First-principles data

Within r²SCAN+rVV10, $\mathrm{Ni_{Mo}}$ in 2H-molybdenum ditelluride is found to have a number of unpaired spins in charge state +2 of 0.0, a number of unpaired spins in charge state +1 of 1 and an on-site magnetic moment of Ni in the +1 charge state, integrated over the PAW sphere of 0.06 μB.
Au on Mg's site in MgZn7Se8 (space group F-43m) (an ordered alloy) was studied in r2SCAN (remark: the spin is unsure), where its number of unpaired spins in charge state +1 equals 2, its number of unpaired spins in charge state 0 equals 1, its number of unpaired spins in charge state -1 equals 0.0 and its on-site magnetic moment of Au in the +1 charge state, integrated over the PAW sphere equals 0.35 μB.
Within r²SCAN+rVV10, $\mathrm{Li_{Al}}$ in B3 aluminum antimonide is found to have a number of unpaired spins in charge state -1 of 1 and a number of unpaired spins in charge state -2 of 0.0.
$\mathrm{Na_{Si}}$ in silicon carbodiimide nitride (space group Aea2) was studied in r2SCAN, where its number of unpaired spins in charge state +3 equals 0.0, its number of unpaired spins in charge state 0 equals 1, its number of unpaired spins in charge state -1 equals 0.0, its number of unpaired spins in charge state -2 equals 1, its number of unpaired spins in charge state -3 equals 0.0 and its on-site magnetic moment of Na in the 0 charge state, integrated over the PAW sphere equals 0.00 μB.
$\mathrm{Fe_{i}}$ in cubic zinc telluride was studied in r²SCAN+rVV10 (remark: a lower state may be missing; the guest may have taken a host atom's site), where its number of unpaired spins in charge state 0 equals 2, its number of unpaired spins in charge state -1 equals 3, its on-site magnetic moment of Fe in the 0 charge state, integrated over the PAW sphere equals 2.35 μB and its on-site magnetic moment of Fe in the -1 charge state, integrated over the PAW sphere equals 2.60 μB.
$\mathrm{Mn_{Si}}$ in zirconium silicate (space group I4$_{1}$/amd) was studied in r2SCAN, where its number of unpaired spins in charge state +2 equals 1, its number of unpaired spins in charge state +1 equals 2, its number of unpaired spins in charge state 0 equals 3, its number of unpaired spins in charge state -1 equals 4, its number of unpaired spins in charge state -2 equals 5 and its on-site magnetic moment of Mn in the +2 charge state, integrated over the PAW sphere equals 1.01 μB.
Within r2SCAN, $\mathrm{W_{La}}$ in cubic lanthanum oxide (on the 24d site with 6 O neighbours at a mean 2.45 Å) (remark: the spin is unsure) is found to have a number of unpaired spins in charge state +3 of 0.0, a number of unpaired spins in charge state +2 of 1, a number of unpaired spins in charge state +1 of 0.0, a number of unpaired spins in charge state 0 of 1, a number of unpaired spins in charge state -1 of 2 and an on-site magnetic moment of W in the +2 charge state, integrated over the PAW sphere of 0.81 μB.
Within r²SCAN+rVV10, $\mathrm{Pt_{i}}$ in rhombohedral molybdenum disulfide (remark: a lower state may be missing; the spin is unsure) is found to have a number of unpaired spins in charge state +1 of 1, a number of unpaired spins in charge state 0 of 0.0 and an on-site magnetic moment of Pt in the +1 charge state, integrated over the PAW sphere of 0.18 μB.
$\mathrm{Pd_{Zr}}$ in PZT 50/50 (space group R3m) was studied in r2SCAN (remark: the spin is unsure), where its number of unpaired spins in charge state 0 equals 0.0, its number of unpaired spins in charge state -2 equals 2 and its number of unpaired spins in charge state -4 equals 0.0.
Within r2SCAN, $\mathrm{Ce_{Zr}}$ in HZO (space group P$\bar{1}$) (an ordered alloy) is found to have a number of unpaired spins in charge state 0 of 0.0, a number of unpaired spins in charge state -1 of 1 and an on-site magnetic moment of Ce in the -1 charge state, integrated over the PAW sphere of 0.90 μB.
$\mathrm{C_{i}}$ in baddeleyite (zirconia) was studied in r2SCAN (remark: the spin is unsure; a lower state may be missing), where its number of unpaired spins in charge state -2 equals 0.0.
$\mathrm{Nb_{Ge}}$ in Ge$_{4}$SeS$_{3}$ (space group P$\bar{1}$) (an ordered alloy, on the 2i site with 3 S neighbours at a mean 2.44 Å) was studied in r²SCAN+rVV10 (remark: the spin is unsure), where its number of unpaired spins in charge state +2 equals 1, its number of unpaired spins in charge state +1 equals 2, its number of unpaired spins in charge state 0 equals 3, its number of unpaired spins in charge state -1 equals 2, its number of unpaired spins in charge state -2 equals 1 and its on-site magnetic moment of Nb in the +2 charge state, integrated over the PAW sphere equals 0.79 μB.
Within r2SCAN, $\mathrm{Ti_{i}}$ in cubic scandium oxide (space group Ia$\bar{3}$) (remark: the spin is unsure; a lower state may be missing) is found to have a number of unpaired spins in charge state +4 of 0.0, a number of unpaired spins in charge state +3 of 1, a number of unpaired spins in charge state +2 of 2, a number of unpaired spins in charge state 0 of 0.0, a number of unpaired spins in charge state -1 of 1 and a number of unpaired spins in charge state -2 of 0.0.
Within r2SCAN, Cd on Ce's site in ceria (CeO2) (space group Fm-3m) is found to have a number of unpaired spins in charge state +3 of 1, a number of unpaired spins in charge state +2 of 0.0, a number of unpaired spins in charge state +1 of 1, a number of unpaired spins in charge state 0 of 0.0 and a number of unpaired spins in charge state -2 of 0.0.
Within r2SCAN, $\mathrm{Ta_{Al}}$ in normal spinel magnesium aluminate (remark: the spin is unsure) is found to have a number of unpaired spins in charge state +2 of 0.0, a number of unpaired spins in charge state +1 of 1, a number of unpaired spins in charge state 0 of 2, a number of unpaired spins in charge state -1 of 3, an on-site magnetic moment of Ta in the +1 charge state, integrated over the PAW sphere of 0.72 μB and an on-site magnetic moment of Ta in the 0 charge state, integrated over the PAW sphere of 1.35 μB.
Within r²SCAN+rVV10, Si on Mg's site in Mg3CdTe4 (space group P-43m) (an ordered alloy) is found to have a number of unpaired spins in charge state +2 of 0.0, a number of unpaired spins in charge state +1 of 1, a number of unpaired spins in charge state 0 of 0.0, a number of unpaired spins in charge state -1 of 1, an on-site magnetic moment of Si in the +1 charge state, integrated over the PAW sphere of 0.17 μB and an on-site magnetic moment of Si in the -1 charge state, integrated over the PAW sphere of 0.22 μB.
Within r2SCAN, Ru on In's site in InAl3As4 (space group P-43m) (an ordered alloy) (remark: the spin is unsure) is found to have a number of unpaired spins in charge state +1 of 0.0, a number of unpaired spins in charge state 0 of 1, a number of unpaired spins in charge state -1 of 2, a number of unpaired spins in charge state -2 of 3, an on-site magnetic moment of Ru in the 0 charge state, integrated over the PAW sphere of 0.59 μB and an on-site magnetic moment of Ru in the -1 charge state, integrated over the PAW sphere of 1.23 μB.
Within r2SCAN, $\mathrm{Au_{Ta}}$ in ferroelectric lithium tantalate (space group R3c) (remark: the spin is unsure) is found to have a number of unpaired spins in charge state -4 of 0.0, an on-site magnetic moment of Au in the +3 charge state, integrated over the PAW sphere of 0.13 μB, an on-site magnetic moment of Au in the +2 charge state, integrated over the PAW sphere of 0.15 μB, an on-site magnetic moment of Au in the +1 charge state, integrated over the PAW sphere of 0.11 μB, an on-site magnetic moment of Au in the -1 charge state, integrated over the PAW sphere of 0.40 μB and an on-site magnetic moment of Au in the -3 charge state, integrated over the PAW sphere of 0.53 μB.
Within r2SCAN, $\mathrm{Ce_{Hf}}$ in zircon-type hafnium silicate is found to have a number of unpaired spins in charge state 0 of 0.0, a number of unpaired spins in charge state -1 of 1 and an on-site magnetic moment of Ce in the -1 charge state, integrated over the PAW sphere of 0.95 μB.
Within r2SCAN, Ir on Al's site in zinc-blende AlP (space group F-43m) (remark: the spin is unsure) is found to have a number of unpaired spins in charge state +2 of 0.0, a number of unpaired spins in charge state +1 of 1 and an on-site magnetic moment of Ir in the +1 charge state, integrated over the PAW sphere of 0.38 μB.
Within r2SCAN, $\mathrm{W_{Zn}}$ in MgZnO$_{2}$ (space group Pmc2$_{1}$) (an ordered alloy) (remark: the spin is unsure) is found to have a number of unpaired spins in charge state +4 of 0.0, a number of unpaired spins in charge state +3 of 1, a number of unpaired spins in charge state +2 of 2, a number of unpaired spins in charge state +1 of 3, a number of unpaired spins in charge state 0 of 2 and an on-site magnetic moment of W in the +3 charge state, integrated over the PAW sphere of 0.82 μB.
$\mathrm{Mn_{i}}$ in Al$_{7}$BN$_{8}$ (space group Cm) (an ordered alloy) was studied in r2SCAN (remark: a lower state may be missing), where its number of unpaired spins in charge state +4 equals 3, its number of unpaired spins in charge state +3 equals 4, its number of unpaired spins in charge state +2 equals 5, its number of unpaired spins in charge state +1 equals 4, its number of unpaired spins in charge state -1 equals 2 and its on-site magnetic moment of Mn in the +4 charge state, integrated over the PAW sphere equals 2.74 μB.
Ni on Ba's site in rhombohedral BaTiO3 (space group R3m) was studied in r2SCAN, where its number of unpaired spins in charge state +2 equals 2, its number of unpaired spins in charge state +1 equals 1, its number of unpaired spins in charge state -1 equals 1, its on-site magnetic moment of Ni in the +2 charge state, integrated over the PAW sphere equals 0.95 μB, its on-site magnetic moment of Ni in the +1 charge state, integrated over the PAW sphere equals 0.80 μB and its on-site magnetic moment of Ni in the -1 charge state, integrated over the PAW sphere equals 0.92 μB.
Within r2SCAN, Ta on Al's site in rhombohedral LaAlO3 (space group R-3c) (remark: the spin is unsure) is found to have a number of unpaired spins in charge state +2 of 0.0 and a number of unpaired spins in charge state +1 of 1.